Simulation summary

triclinic C5Nb5Zr (P-1), Hf at the Nb position (site 2 of 3), 1 in every 15 substituted
functional: r2SCAN+SOC
density of states N(E) averaged over approximately E_F ± 0.4 eV: 0.351 states/eV per atom

W5MoN6 (P3m1), Nb substituting for W (site 5 of 5), 1 in 20
functional: SG4
density of states N(E) averaged over approximately E_F ± 0.4 eV: 0.672 states/eV per atom

hexagonal C2SiTi2W (P63/mmc), Sb at the Si position, 1 in every 8 substituted
functional: DFT-HSE06
density of states N(E) averaged over approximately E_F ± 0.4 eV: 0.344 states/eV per atom

Ta5Nb3Co8 (Cm)
functional: vdW-DF2
density of states N(E) averaged over approximately E_F ± 0.4 eV: 0.772 states/eV per atom

Al27CuNi17 (R3m)
functional: DFT-r2SCAN
density of states N(E) averaged over approximately E_F ± 0.4 eV: 0.246 states/eV per atom

tetragonal Ba2Ge4IrPt3 (P-4m2), neutral Ba interstitial, 30-atom supercell
functional: DFT-PBEsol
density of states N(E) averaged over approximately E_F ± 0.4 eV: 0.450 states/eV per atom

G-phase Al12Mn, Tl at the Al position, 8.33% Tl doping
functional: SCAN
density of states N(E) averaged over approximately E_F ± 0.4 eV: 0.292 states/eV per atom

B8 aluminum arsenide
functional: HSEsol
density of states N(E) averaged over approximately E_F ± 0.4 eV: 0.149 states/eV per atom

tetragonal GePdPt (P4/nmm)
functional: DFT-r2SCAN
density of states N(E) averaged over approximately E_F ± 0.4 eV: 0.219 states/eV per atom

tetragonal AlMn2Zn (P4/mmm)
functional: r2SCAN-L
density of states N(E) averaged over approximately E_F ± 0.4 eV: 0.586 states/eV per atom
spin polarization near E_F: -38.91 %
largest local magnetic moment (spin contribution): 2.940 Bohr magnetons

cubic CuMoTi2 (Fm-3m), neutral Ti vacancy defect, 32-atom supercell
functional: r2SCAN+D3(BJ)
density of states N(E) averaged over approximately E_F ± 0.4 eV: 0.738 states/eV per atom

tetragonal HfNi2Si2 (I4/mmm), Mn at the Si position, 1 in every 10 substituted
functional: r2SCAN+rVV10
density of states N(E) averaged over approximately E_F ± 0.4 eV: 0.575 states/eV per atom
spin polarization near E_F: -0.54 %
total spin magnetic moment of the cell: 3.876 Bohr magnetons
largest local magnetic moment (spin contribution): 3.270 Bohr magnetons

orthorhombic BiCu3Se4 (Pmn21)
functional: DFT-r2SCAN
density of states N(E) averaged over approximately E_F ± 0.4 eV: 0.618 states/eV per atom

Ge6Si5C (Pm), As substituting for Ge (site 2 of 6), 1 in 12
functional: DFT (LDA)
density of states N(E) averaged over approximately E_F ± 0.4 eV: 0.144 states/eV per atom

Mg3RhAg2 (P-3m1)
functional: DFT-HSE06
density of states N(E) averaged over approximately E_F ± 0.4 eV: 0.265 states/eV per atom

rhombohedral Ge4Si9Sn (R3m), neutral Ge vacancy defect (next to 1 Ge and 3 Si), 42-atom supercell
functional: DFT-r2SCAN
density of states N(E) averaged over approximately E_F ± 0.4 eV: 0.141 states/eV per atom